Relaxed structures from a DFT study of these cases:
- the reaction Al(acnac)* + F* + Hacnac(g) → Al(acnac)2* + HF(g) (acnac = 4-iminopent-2-en-2-olate) at a top Al atom (originally bonded to 3 F and 3 O) on fluorinated α-Al2O3(0001), with 10.2 F per nm²
- the reaction Al(acnac)2* + F* → Al vacancy + AlF(acnac)2(g) (acnac = 4-iminopent-2-en-2-olate) at a top Al atom (originally bonded to 3 F and 3 O) on fluorinated α-Al2O3(0001), with 10.2 F per nm²
- the reaction Al* + 3 F* → Al vacancy + AlF3(g) at a top Al atom (originally bonded to 3 F and 3 O) on fluorinated α-Al2O3(0001), with 10.2 F per nm²
- the reaction Al* + 3 F* + 2 Hacnac(g) → Al vacancy + AlF(acnac)2(g) + 2 HF(g) (acnac = 4-iminopent-2-en-2-olate) at a top Al atom (originally bonded to 3 F and 3 O) on fluorinated α-Al2O3(0001), with 10.2 F per nm²
- a top Al atom (originally bonded to 3 F and 3 O) carrying 1 acnac (the surface has 1 F fewer; acnac = 4-iminopent-2-en-2-olate) on fluorinated α-Al2O3(0001), with 10.2 F per nm²
- a top Al atom (originally bonded to 3 F and 3 O) carrying 2 acnac (the surface has 2 F fewer; acnac = 4-iminopent-2-en-2-olate) on fluorinated α-Al2O3(0001), with 10.2 F per nm²

They can include metastable forms and reference structures, such as a clean host or a free molecule. Learned potentials proposed many of the starting structures, and made any amorphous part.

A slab (Al56C10F26H16N2O72), relaxed in r2SCAN+rVV10 with the first 42 atoms held:
182
Lattice="12.5758 0 0 -6.2879 10.891 0 0 0 30" pbc="T T F"
F 8.126 1.446 6.001
F 3.639 3.002 6.001
F -0.848 4.56 6
F 7.23 6.113 6.001
F 2.74 7.672 6
F -1.755 9.225 6
F 6.331 10.783 6
Al 0.031 0.167 7.603
Al 8.114 1.724 7.604
Al 3.624 3.28 7.603
Al -0.867 4.836 7.604
Al 7.217 6.391 7.604
Al 2.726 7.947 7.604
Al -1.766 9.503 7.603
F 8.436 0.029 8.319
F 3.944 1.584 8.319
F -0.547 3.14 8.318
F 7.538 4.697 8.318
F 3.046 6.253 8.318
F -1.445 7.808 8.318
F 6.639 9.364 8.318
O 11.106 0.622 8.385
O 1.325 1.072 8.357
O 6.614 2.178 8.385
O 9.409 2.628 8.357
O 2.123 3.734 8.385
O 4.918 4.184 8.357
O -2.368 5.29 8.385
O 0.427 5.74 8.357
O 5.716 6.846 8.385
O -4.065 7.295 8.357
O 1.225 8.402 8.385
O 4.02 8.852 8.357
O -3.267 9.957 8.384
O -0.472 10.407 8.357
Al 5.508 1.033 9.221
Al 1.017 2.589 9.221
Al 9.102 4.145 9.221
Al 4.61 5.701 9.221
Al 0.118 7.257 9.221
Al -4.372 8.813 9.221
Al 3.712 10.369 9.221
Al 2.666 0.472 9.544
Al 10.741 2.022 9.546
Al 6.255 3.579 9.546
Al 1.766 5.136 9.539
Al -2.727 6.693 9.54
Al 5.36 8.251 9.54
Al 0.865 9.808 9.542
O 4.287 0.11 10.465
O 6.815 0.524 10.49
O 9.604 0.897 10.475
O -0.203 1.664 10.471
O 2.32 2.085 10.49
O 5.119 2.456 10.466
O 7.88 3.222 10.472
O 10.406 3.633 10.485
O 0.628 4.01 10.467
O 3.387 4.785 10.458
O 5.918 5.203 10.485
O 8.713 5.567 10.468
O -1.1 6.328 10.464
O 1.423 6.747 10.488
O 4.223 7.128 10.467
O 6.985 7.892 10.469
O -3.068 8.306 10.488
O -0.268 8.674 10.458
O 2.493 9.444 10.469
O 5.018 9.86 10.489
O -4.762 10.236 10.469
Al 0.015 0.011 11.292
Al 8.089 1.567 11.327
Al 3.613 3.13 11.298
Al -0.885 4.67 11.283
Al 7.205 6.233 11.293
Al 2.709 7.79 11.289
Al -1.775 9.344 11.292
Al 5.374 1.028 11.836
Al 0.894 2.577 11.823
Al 8.949 4.131 11.825
Al 4.486 5.708 11.81
Al -0.01 7.249 11.809
Al -4.499 8.818 11.818
Al 3.566 10.368 11.821
O 11.145 0.51 12.628
O 3.863 1.704 12.642
O 6.666 2.062 12.628
O 2.17 3.624 12.637
O 4.687 4.074 12.618
O -2.327 5.173 12.621
O 0.203 5.589 12.647
O 2.974 6.368 12.644
O 5.764 6.755 12.642
O 8.284 7.153 12.646
O -1.516 7.912 12.63
O 1.275 8.287 12.623
O -3.22 9.855 12.637
O -0.703 10.245 12.626
O 8.351 0.13 12.675
O 1.105 0.927 12.666
O 9.18 2.483 12.656
O -0.626 3.243 12.654
O 7.446 4.805 12.664
O 3.797 8.711 12.655
O 6.564 9.472 12.662
Al -2.647 6.794 13.536
Al 2.788 0.577 13.613
Al 10.782 2.121 13.557
Al 6.281 3.666 13.618
Al 1.845 5.232 13.551
Al 5.421 8.356 13.579
Al 0.912 9.891 13.578
Al 12.456 0.01 13.875
Al 3.518 3.117 13.9
Al -1.021 4.661 13.872
Al 7.076 6.236 13.885
Al 2.58 7.78 13.878
Al -1.899 9.367 13.893
Al 7.871 1.514 13.958
O 6.772 0.338 14.728
O 2.361 1.989 14.741
F 5.078 2.725 14.69
O 10.454 3.524 14.737
O 1.481 6.626 14.715
O -3.007 8.177 14.681
O 5.06 9.758 14.737
O -0.46 1.512 14.759
O 7.659 3.073 14.774
F 0.528 4.121 14.834
O 3.157 4.639 14.764
O 5.977 5.128 14.752
F 8.634 5.682 14.812
O -1.334 6.168 14.752
F 4.144 7.235 14.822
O 6.779 7.753 14.803
F -0.336 8.722 14.782
O 2.263 9.273 14.777
F -4.863 10.355 14.837
O -2.197 10.852 14.801
F 9.492 0.993 14.855
Al 0.836 2.433 15.456
Al 8.946 3.991 15.477
Al 4.46 5.534 15.495
Al -0.024 7.059 15.473
Al -4.478 8.676 15.463
Al 3.547 10.2 15.504
Al 5.467 0.516 16.04
H 3.356 1.818 16.723
H -3.207 9.896 16.919
N 4.31 1.683 17.037
O 6.902 1.068 17.092
F 0.849 2.574 17.094
F 8.954 4.304 17.095
F 4.453 5.772 17.122
F 0.023 7.149 17.11
N -3.906 9.175 17.127
O -1.235 9.909 17.055
F 3.596 10.329 17.141
H 8.493 6.412 18.082
C 6.935 1.673 18.231
C 4.557 2.29 18.184
C -3.471 8.445 18.159
C -1.149 9.346 18.207
H 0.98 9.509 18.247
H 8.955 2.319 18.326
H 7.174 7.546 18.436
H 2.49 2.825 18.488
C 8.227 7.329 18.621
H 3.656 4.141 18.688
C 5.822 2.26 18.803
C -2.228 8.65 18.769
H 8.685 0.7 18.941
C 8.264 1.706 18.91
C 3.479 3.076 18.863
C 0.15 9.4 18.942
H 0.29 8.51 19.553
H 0.143 10.272 19.603
H 5.933 2.768 19.75
H 8.375 7.122 19.679
H -2.025 8.096 19.675
H 8.198 2.122 19.913
H 3.515 2.914 19.94

A slab (Al56C10F26H16N2O72), relaxed in r2SCAN+rVV10 with the first 42 atoms held:
182
Lattice="12.5758 0 0 -6.2879 10.891 0 0 0 30" pbc="T T F"
F 8.126 1.446 6.001
F 3.639 3.002 6.001
F -0.848 4.56 6
F 7.23 6.113 6.001
F 2.74 7.672 6
F -1.755 9.225 6
F 6.331 10.783 6
Al 0.031 0.167 7.603
Al 8.114 1.724 7.604
Al 3.624 3.28 7.603
Al -0.867 4.836 7.604
Al 7.217 6.391 7.604
Al 2.726 7.947 7.604
Al -1.766 9.503 7.603
F 8.436 0.029 8.319
F 3.944 1.584 8.319
F -0.547 3.14 8.318
F 7.538 4.697 8.318
F 3.046 6.253 8.318
F -1.445 7.808 8.318
F 6.639 9.364 8.318
O 11.106 0.622 8.385
O 1.325 1.072 8.357
O 6.614 2.178 8.385
O 9.409 2.628 8.357
O 2.123 3.734 8.385
O 4.918 4.184 8.357
O -2.368 5.29 8.385
O 0.427 5.74 8.357
O 5.716 6.846 8.385
O -4.065 7.295 8.357
O 1.225 8.402 8.385
O 4.02 8.852 8.357
O -3.267 9.957 8.384
O -0.472 10.407 8.357
Al 5.508 1.033 9.221
Al 1.017 2.589 9.221
Al 9.102 4.145 9.221
Al 4.61 5.701 9.221
Al 0.118 7.257 9.221
Al -4.372 8.813 9.221
Al 3.712 10.369 9.221
Al 2.665 0.473 9.543
Al 10.742 2.022 9.547
Al 6.254 3.578 9.548
Al 1.766 5.136 9.538
Al -2.729 6.691 9.54
Al 5.359 8.251 9.54
Al 0.867 9.81 9.542
O 4.287 0.111 10.463
O 6.816 0.526 10.493
O 9.606 0.898 10.478
O -0.2 1.662 10.471
O 2.322 2.084 10.491
O 5.12 2.455 10.471
O 7.878 3.22 10.476
O 10.406 3.631 10.481
O 0.63 4.01 10.464
O 3.385 4.784 10.46
O 5.916 5.2 10.482
O 8.709 5.566 10.469
O -1.101 6.328 10.462
O 1.423 6.748 10.487
O 4.22 7.128 10.467
O 6.985 7.891 10.468
O -3.068 8.306 10.486
O -0.268 8.675 10.457
O 2.493 9.447 10.469
O 5.019 9.861 10.489
O -4.76 10.235 10.468
Al 0.02 0.01 11.294
Al 8.092 1.566 11.335
Al 3.613 3.128 11.305
Al -0.886 4.667 11.275
Al 7.199 6.23 11.293
Al 2.707 7.794 11.289
Al -1.773 9.349 11.276
Al 5.376 1.03 11.841
Al 0.9 2.574 11.823
Al 8.944 4.129 11.829
Al 4.477 5.704 11.81
Al -0.01 7.251 11.807
Al -4.499 8.815 11.814
Al 3.571 10.372 11.822
O 11.154 0.512 12.634
O -0.621 3.242 12.643
O 2.169 3.621 12.64
O 4.684 4.074 12.622
O -2.329 5.17 12.616
O 0.204 5.594 12.644
O 2.966 6.369 12.649
O 5.759 6.749 12.629
O 8.286 7.152 12.647
O -1.532 7.905 12.622
O 1.275 8.292 12.621
O -3.22 9.85 12.636
O -0.692 10.246 12.624
O 8.354 0.136 12.68
O 1.115 0.926 12.67
O 3.865 1.696 12.652
O 6.662 2.06 12.65
O 9.183 2.484 12.657
O 7.438 4.803 12.671
O 3.799 8.715 12.652
O 6.569 9.476 12.654
Al -2.661 6.783 13.543
Al 2.802 0.568 13.635
Al 10.796 2.12 13.557
Al 6.27 3.663 13.642
Al 1.833 5.235 13.562
Al 5.426 8.357 13.566
Al 0.921 9.904 13.59
Al 12.478 0.017 13.879
Al 3.508 3.118 13.907
Al -1.011 4.663 13.855
Al 7.063 6.228 13.88
Al 2.577 7.782 13.875
Al -1.904 9.333 13.853
Al 7.874 1.529 13.973
F 5.049 2.746 14.706
O 10.48 3.522 14.722
O -1.338 6.167 14.736
O 1.466 6.65 14.736
O -3.001 8.176 14.72
F -0.34 8.708 14.716
O 5.08 9.761 14.734
O 6.822 0.343 14.79
F 9.517 1.006 14.845
O -0.427 1.518 14.772
O 2.387 1.972 14.763
O 7.681 3.096 14.781
F 0.545 4.13 14.804
O 3.14 4.647 14.759
O 5.961 5.135 14.769
F 8.631 5.683 14.815
F 4.14 7.244 14.812
O 6.767 7.75 14.764
O 2.279 9.274 14.775
F -4.832 10.345 14.837
O -2.148 10.796 14.791
Al 0.871 2.445 15.477
Al 8.987 3.997 15.475
Al 4.433 5.549 15.495
Al -0.055 7.092 15.473
Al -4.5 8.651 15.463
Al 3.567 10.206 15.482
Al 5.435 0.333 16.071
O 6.044 1.813 16.897
O -0.045 9.726 16.955
F 0.823 2.752 17.096
F 9.16 4.3 17.086
F 4.337 5.816 17.115
F -4.439 8.901 17.095
F 3.57 10.398 17.115
H 6.578 4.359 17.301
N -0.237 6.786 17.258
N 3.979 0.234 17.384
H -0.681 5.877 17.382
H -2.927 10.318 17.378
C 5.537 2.577 17.82
C 0.651 9.623 18.024
H 7.824 0.677 18.051
C 6.366 3.759 18.186
C 3.614 1.12 18.275
C 0.454 7.129 18.354
C 4.355 2.312 18.473
H 7.334 3.42 18.561
C 0.971 8.391 18.621
C 1.095 10.856 18.745
H 5.879 4.388 18.927
H 1.256 5.247 18.936
H -4.37 10.836 18.883
H 1.707 1.702 19.022
C 2.415 0.88 19.139
H 6.506 0.445 19.191
H 4.006 3.018 19.213
C 0.646 6.045 19.369
H 1.574 8.462 19.514
H 1.812 10.62 19.526
H -0.321 5.605 19.627
H 2.715 0.85 20.189
H 1.122 6.408 20.276

A slab (Al56C10F26H16N2O72), relaxed in r2SCAN+rVV10 with the first 42 atoms held:
182
Lattice="12.5758 0 0 -6.2879 10.891 0 0 0 30" pbc="T T F"
F 8.126 1.446 6.001
F 3.639 3.002 6.001
F -0.848 4.56 6
F 7.23 6.113 6.001
F 2.74 7.672 6
F -1.755 9.225 6
F 6.331 10.783 6
Al 0.031 0.167 7.603
Al 8.114 1.724 7.604
Al 3.624 3.28 7.603
Al -0.867 4.836 7.604
Al 7.217 6.391 7.604
Al 2.726 7.947 7.604
Al -1.766 9.503 7.603
F 8.436 0.029 8.319
F 3.944 1.584 8.319
F -0.547 3.14 8.318
F 7.538 4.697 8.318
F 3.046 6.253 8.318
F -1.445 7.808 8.318
F 6.639 9.364 8.318
O 11.106 0.622 8.385
O 1.325 1.072 8.357
O 6.614 2.178 8.385
O 9.409 2.628 8.357
O 2.123 3.734 8.385
O 4.918 4.184 8.357
O -2.368 5.29 8.385
O 0.427 5.74 8.357
O 5.716 6.846 8.385
O -4.065 7.295 8.357
O 1.225 8.402 8.385
O 4.02 8.852 8.357
O -3.267 9.957 8.384
O -0.472 10.407 8.357
Al 5.508 1.033 9.221
Al 1.017 2.589 9.221
Al 9.102 4.145 9.221
Al 4.61 5.701 9.221
Al 0.118 7.257 9.221
Al -4.372 8.813 9.221
Al 3.712 10.369 9.221
Al 2.665 0.472 9.543
Al 10.743 2.022 9.547
Al 6.254 3.579 9.546
Al 1.765 5.136 9.538
Al -2.728 6.692 9.541
Al 5.359 8.251 9.54
Al 0.867 9.81 9.542
O 4.288 0.11 10.463
O 6.816 0.525 10.49
O 9.607 0.899 10.479
O -0.2 1.662 10.473
O 2.321 2.084 10.489
O 5.12 2.455 10.468
O 7.88 3.22 10.476
O 10.405 3.631 10.485
O 0.628 4.01 10.465
O 3.385 4.785 10.457
O 5.918 5.199 10.48
O 8.71 5.565 10.469
O -1.101 6.328 10.464
O 1.422 6.749 10.488
O 4.22 7.129 10.466
O 6.985 7.891 10.468
O -3.067 8.306 10.486
O -0.268 8.674 10.458
O 2.493 9.448 10.469
O 5.019 9.862 10.49
O -4.759 10.236 10.468
Al 0.021 0.009 11.297
Al 8.091 1.566 11.327
Al 3.613 3.129 11.299
Al -0.885 4.668 11.279
Al 7.199 6.231 11.291
Al 2.706 7.795 11.289
Al -1.774 9.349 11.28
Al 5.373 1.028 11.84
Al 0.898 2.573 11.826
Al 8.949 4.129 11.827
Al 4.476 5.708 11.806
Al -0.01 7.253 11.81
Al -4.497 8.814 11.817
Al 3.574 10.372 11.824
O 11.155 0.512 12.638
O 3.861 1.698 12.645
O 6.664 2.06 12.64
O -0.624 3.242 12.65
O 2.166 3.623 12.638
O 4.682 4.077 12.61
O -2.329 5.17 12.623
O 0.202 5.594 12.647
O 2.966 6.371 12.647
O 5.761 6.746 12.625
O 8.289 7.147 12.645
O -1.531 7.905 12.628
O 1.276 8.293 12.623
O -3.218 9.849 12.635
O -0.689 10.246 12.625
O 8.353 0.134 12.679
O 1.117 0.926 12.674
O 9.18 2.485 12.667
O 7.443 4.797 12.673
O 3.801 8.714 12.653
O 6.571 9.478 12.652
Al -2.661 6.787 13.549
Al 2.804 0.567 13.638
Al 10.799 2.117 13.567
Al 6.263 3.665 13.618
Al 1.834 5.237 13.561
Al 5.433 8.357 13.566
Al 0.918 9.904 13.597
Al 12.485 0.014 13.886
Al 3.503 3.118 13.9
Al -1.01 4.664 13.862
Al 7.064 6.23 13.879
Al 2.58 7.784 13.875
Al -1.911 9.333 13.859
Al 7.88 1.521 13.952
F 5.054 2.747 14.672
O 10.476 3.527 14.736
O -1.338 6.168 14.745
O 1.467 6.651 14.731
O 6.771 7.753 14.748
O -3.007 8.179 14.727
F -0.34 8.712 14.725
O 5.082 9.759 14.732
O 6.827 0.353 14.799
F 9.522 1.006 14.84
O -0.425 1.518 14.776
O 2.389 1.974 14.762
O 7.664 3.074 14.796
F 0.544 4.127 14.813
O 3.143 4.647 14.754
O 5.967 5.127 14.764
F 8.632 5.677 14.824
F 4.14 7.239 14.817
O 2.28 9.275 14.777
O -2.141 10.807 14.775
F -4.83 10.339 14.855
Al 0.876 2.44 15.487
Al 8.974 3.996 15.468
Al 4.439 5.545 15.489
Al -0.051 7.092 15.476
Al -4.503 8.643 15.501
Al 3.572 10.205 15.48
Al 5.404 0.318 16.077
H 6.663 2.457 16.547
N 5.91 1.913 16.954
O -0.035 9.741 16.969
F 0.831 2.73 17.108
F 8.987 4.193 17.103
F 4.345 5.773 17.115
F -4.571 8.742 17.136
F 3.578 10.413 17.111
O 3.992 0.125 17.289
N -0.177 6.783 17.264
H -0.59 5.863 17.407
H 6.539 4.299 17.791
H 7.864 0.697 18.038
C 5.398 2.488 18.03
C 0.714 9.63 17.998
C 3.623 0.819 18.301
C 0.582 7.127 18.314
H 1.528 0.527 18.391
C 6.075 3.706 18.578
C 1.092 8.396 18.558
C 4.29 1.968 18.713
C 1.167 10.855 18.729
H 1.411 5.231 18.814
C 2.403 0.339 19.017
H 5.384 4.334 19.134
H 6.589 0.417 19.221
H -3.829 10.151 19.161
H 6.879 3.387 19.251
C 0.861 6.039 19.305
H 1.748 8.469 19.413
H 1.919 10.613 19.475
H 3.918 2.506 19.572
H -0.083 5.615 19.66
H 2.262 0.851 19.967
H 1.43 6.395 20.159

A slab (Al56C10F26H16N2O72), relaxed in r2SCAN+rVV10 with the first 42 atoms held:
182
Lattice="12.5758 0 0 -6.2879 10.891 0 0 0 30" pbc="T T F"
F 8.126 1.446 6.001
F 3.639 3.002 6.001
F -0.848 4.56 6
F 7.23 6.113 6.001
F 2.74 7.672 6
F -1.755 9.225 6
F 6.331 10.783 6
Al 0.031 0.167 7.603
Al 8.114 1.724 7.604
Al 3.624 3.28 7.603
Al -0.867 4.836 7.604
Al 7.217 6.391 7.604
Al 2.726 7.947 7.604
Al -1.766 9.503 7.603
F 8.436 0.029 8.319
F 3.944 1.584 8.319
F -0.547 3.14 8.318
F 7.538 4.697 8.318
F 3.046 6.253 8.318
F -1.445 7.808 8.318
F 6.639 9.364 8.318
O 11.106 0.622 8.385
O 1.325 1.072 8.357
O 6.614 2.178 8.385
O 9.409 2.628 8.357
O 2.123 3.734 8.385
O 4.918 4.184 8.357
O -2.368 5.29 8.385
O 0.427 5.74 8.357
O 5.716 6.846 8.385
O -4.065 7.295 8.357
O 1.225 8.402 8.385
O 4.02 8.852 8.357
O -3.267 9.957 8.384
O -0.472 10.407 8.357
Al 5.508 1.033 9.221
Al 1.017 2.589 9.221
Al 9.102 4.145 9.221
Al 4.61 5.701 9.221
Al 0.118 7.257 9.221
Al -4.372 8.813 9.221
Al 3.712 10.369 9.221
Al 2.666 0.471 9.545
Al 10.742 2.023 9.547
Al 6.256 3.579 9.544
Al 1.765 5.136 9.538
Al -2.727 6.693 9.543
Al 5.36 8.251 9.539
Al 0.864 9.808 9.544
O 4.286 0.107 10.468
O 6.815 0.522 10.489
O 9.606 0.898 10.474
O -0.202 1.662 10.473
O 2.32 2.084 10.488
O 5.118 2.454 10.463
O 7.883 3.223 10.469
O 10.407 3.634 10.487
O 0.627 4.01 10.467
O 3.386 4.784 10.454
O 5.919 5.2 10.478
O 8.714 5.568 10.468
O -1.102 6.33 10.468
O 1.421 6.748 10.487
O 4.221 7.128 10.462
O 6.987 7.893 10.467
O -3.067 8.308 10.494
O -0.272 8.674 10.465
O 2.492 9.444 10.468
O 5.018 9.861 10.489
O -4.759 10.237 10.471
Al 0.018 0.009 11.296
Al 8.09 1.568 11.322
Al 3.613 3.128 11.292
Al -0.884 4.671 11.286
Al 7.203 6.233 11.288
Al 2.709 7.79 11.284
Al -1.777 9.347 11.304
Al 5.373 1.028 11.836
Al 0.894 2.575 11.824
Al 8.955 4.133 11.826
Al 4.484 5.705 11.802
Al -0.017 7.252 11.814
Al -4.496 8.817 11.822
Al 3.571 10.37 11.82
O 11.15 0.512 12.632
O 3.859 1.699 12.641
O 6.671 2.062 12.619
O 2.17 3.623 12.631
O 4.687 4.071 12.607
O -2.326 5.177 12.63
O 0.201 5.592 12.649
O 2.974 6.369 12.635
O 5.764 6.748 12.617
O 8.292 7.155 12.649
O 1.27 8.289 12.627
O -0.706 10.247 12.633
O 8.355 0.131 12.67
O 1.108 0.928 12.674
O 9.184 2.482 12.655
O -0.625 3.242 12.657
O 7.448 4.804 12.655
O -1.521 7.913 12.658
O 3.796 8.711 12.65
O 6.565 9.476 12.653
O -3.221 9.852 12.656
Al 1.848 5.23 13.543
Al 2.788 0.577 13.63
Al 10.786 2.119 13.564
Al 6.285 3.664 13.606
Al -2.659 6.798 13.567
Al 5.425 8.351 13.566
Al 0.914 9.899 13.573
Al 12.465 0.008 13.881
Al 7.883 1.522 13.948
Al 3.52 3.118 13.888
Al -1.023 4.66 13.874
Al 7.07 6.226 13.869
Al 2.585 7.784 13.872
Al -1.908 9.372 13.918
O 6.78 0.349 14.722
O 2.37 1.995 14.745
F 5.088 2.713 14.659
O 10.457 3.522 14.739
O 5.973 5.121 14.739
O 1.491 6.622 14.708
O 6.76 7.741 14.749
O -3.011 8.189 14.745
O 5.062 9.756 14.729
F 9.502 0.995 14.847
O -0.448 1.51 14.773
O 7.662 3.077 14.764
F 0.532 4.126 14.826
O 3.161 4.637 14.754
F 8.635 5.681 14.81
O -1.33 6.165 14.771
F 4.142 7.235 14.809
F -0.342 8.734 14.806
O 2.261 9.274 14.777
F -4.853 10.343 14.849
O -2.186 10.864 14.823
Al 0.848 2.443 15.459
Al 8.947 3.986 15.486
Al 4.462 5.538 15.487
Al -0.009 7.06 15.451
Al -4.525 8.639 15.487
Al 3.551 10.199 15.496
Al 5.474 0.587 16.022
H 3.447 1.992 16.694
N 4.402 1.838 16.996
O 6.958 1.089 17.07
F 0.882 2.654 17.092
F 8.968 4.257 17.106
F 4.427 5.781 17.11
F 0.089 7.269 17.083
F 3.625 10.349 17.13
O -4.592 8.8 17.181
N -1.058 9.942 17.264
H 6.25 10.835 17.333
H -0.261 9.315 17.375
C -4.459 9.943 17.888
C 4.673 2.424 18.148
C -2.007 9.622 18.078
C 7.009 1.673 18.218
C -3.247 10.403 18.233
C -5.745 10.61 18.233
H 9.071 2.163 18.317
H 2.644 3.133 18.356
H 3.114 0.447 18.771
H 0.695 0.641 18.789
C 5.922 2.315 18.784
C 3.616 3.232 18.837
H 3.903 4.285 18.828
H -2.72 7.763 18.766
H 6.216 9.92 18.816
C 8.329 1.63 18.915
H -0.953 7.926 18.914
H 8.668 0.595 18.988
C -1.9 8.449 18.995
H 6.05 2.813 19.735
H 8.282 2.085 19.902
H 3.536 2.927 19.882
H -2.067 8.789 20.02

A slab (Al56C10F26H16N2O72), relaxed in r2SCAN+rVV10 with the first 42 atoms held:
182
Lattice="12.5758 0 0 -6.2879 10.891 0 0 0 30" pbc="T T F"
F 8.126 1.446 6.001
F 3.639 3.002 6.001
F -0.848 4.56 6
F 7.23 6.113 6.001
F 2.74 7.672 6
F -1.755 9.225 6
F 6.331 10.783 6
Al 0.031 0.167 7.603
Al 8.114 1.724 7.604
Al 3.624 3.28 7.603
Al -0.867 4.836 7.604
Al 7.217 6.391 7.604
Al 2.726 7.947 7.604
Al -1.766 9.503 7.603
F 8.436 0.029 8.319
F 3.944 1.584 8.319
F -0.547 3.14 8.318
F 7.538 4.697 8.318
F 3.046 6.253 8.318
F -1.445 7.808 8.318
F 6.639 9.364 8.318
O 11.106 0.622 8.385
O 1.325 1.072 8.357
O 6.614 2.178 8.385
O 9.409 2.628 8.357
O 2.123 3.734 8.385
O 4.918 4.184 8.357
O -2.368 5.29 8.385
O 0.427 5.74 8.357
O 5.716 6.846 8.385
O -4.065 7.295 8.357
O 1.225 8.402 8.385
O 4.02 8.852 8.357
O -3.267 9.957 8.384
O -0.472 10.407 8.357
Al 5.508 1.033 9.221
Al 1.017 2.589 9.221
Al 9.102 4.145 9.221
Al 4.61 5.701 9.221
Al 0.118 7.257 9.221
Al -4.372 8.813 9.221
Al 3.712 10.369 9.221
Al 2.67 0.477 9.543
Al 10.747 2.03 9.536
Al 1.767 5.133 9.547
Al -2.727 6.693 9.537
Al 5.357 8.246 9.537
Al 0.868 9.809 9.539
Al 6.251 3.579 9.553
O 4.297 0.11 10.474
O 6.813 0.523 10.497
O 9.614 0.906 10.466
O -0.205 1.675 10.457
O 2.327 2.086 10.49
O 5.125 2.453 10.489
O 7.882 3.223 10.471
O 10.409 3.645 10.487
O 0.626 4.013 10.479
O 3.386 4.776 10.469
O 5.916 5.194 10.477
O 8.715 5.571 10.473
O -1.109 6.338 10.467
O 1.421 6.749 10.479
O 4.22 7.118 10.462
O 6.987 7.888 10.461
O -3.065 8.307 10.486
O -0.272 8.687 10.468
O 2.496 9.442 10.461
O 5.024 9.857 10.474
O -4.754 10.235 10.463
Al 0.023 0.02 11.268
Al 8.092 1.569 11.309
Al 3.606 3.125 11.337
Al -0.888 4.684 11.305
Al 7.188 6.227 11.285
Al 2.711 7.773 11.288
Al -1.782 9.354 11.28
Al 0.898 2.605 11.834
Al 8.954 4.168 11.821
Al 4.463 5.687 11.828
Al -0.009 7.247 11.808
Al -4.494 8.805 11.806
Al 3.587 10.342 11.795
Al 5.388 1.057 11.864
O 8.396 0.169 12.626
O 11.182 0.477 12.581
O 1.08 0.944 12.622
O 9.209 2.529 12.644
O 4.699 4.057 12.64
O 0.197 5.611 12.63
O 5.762 6.736 12.622
O 8.3 7.155 12.634
O 1.273 8.295 12.597
O 3.808 8.689 12.617
O 6.571 9.452 12.635
O -3.202 9.855 12.621
O 3.863 1.672 12.677
O 6.711 2.05 12.682
O -0.641 3.236 12.671
O 2.187 3.61 12.658
O 7.442 4.799 12.656
O -2.311 5.153 12.669
O 2.955 6.355 12.668
O -1.51 7.925 12.653
O -0.673 10.288 12.711
Al 10.784 2.043 13.425
Al 0.996 9.913 13.502
Al 2.659 0.563 13.561
Al 1.807 5.208 13.648
Al -2.658 6.792 13.581
Al 5.415 8.332 13.565
Al 6.291 3.648 13.661
Al -0.951 4.673 13.918
Al 7.091 6.237 13.856
Al 2.589 7.798 13.873
Al -1.876 9.339 13.865
Al 6.18 10.821 13.864
Al 8.101 1.602 13.953
Al 3.521 3.104 13.958
F 7.002 0.405 14.703
F 5.088 2.745 14.749
F 0.581 4.299 14.743
F 8.707 5.685 14.706
O 6.785 7.757 14.744
O -3.017 8.243 14.718
O 2.287 9.347 14.658
O 5.036 9.718 14.716
F -2.275 10.802 14.743
O -0.405 1.501 14.762
O 2.441 1.954 14.784
O 7.707 3.111 14.819
O 3.184 4.657 14.793
O 6.018 5.142 14.767
O -1.326 6.21 14.774
O 1.481 6.704 14.752
F 4.151 7.235 14.831
O 9.663 1.119 14.859
O 10.534 3.531 14.93
F -0.362 8.842 14.856
O -4.879 10.543 14.886
Al -4.55 8.82 15.376
Al 4.49 5.55 15.489
Al -0.03 7.147 15.475
Al 3.556 10.255 15.553
Al 8.912 4.031 15.67
Al 1.141 1.409 15.783
Al 10.925 2.034 16.029
F 11.072 0.511 16.847
O 0.027 2.603 16.857
H 8.09 6.117 16.865
O 9.558 2.818 17.067
N 8.325 5.154 17.082
F 4.547 5.713 17.137
F -0.119 7.28 17.121
F -4.453 8.77 17.057
F 2.991 9.794 17.074
N 1.838 0.736 17.41
H -4.031 10.699 17.401
H -0.296 5.135 17.647
C 0.351 3.144 18.031
C 9.032 2.609 18.278
C 7.925 4.819 18.284
H 9.185 0.482 18.41
C -0.395 4.367 18.417
H -1.463 4.156 18.52
C 1.949 1.342 18.558
C 1.313 2.589 18.824
C 8.202 3.54 18.837
H 6.09 5.699 18.812
H 7.438 6.825 18.834
C 9.428 1.376 18.995
H 10.514 1.351 19.128
C 7.146 5.804 19.086
H -0.027 4.774 19.355
H -3.196 10.612 19.387
C 2.759 0.723 19.653
H 3.637 1.346 19.841
H 1.539 3.081 19.759
H 7.807 3.324 19.819
H 8.945 1.336 19.968
H 7.253 5.634 20.155
H 2.187 0.685 20.581
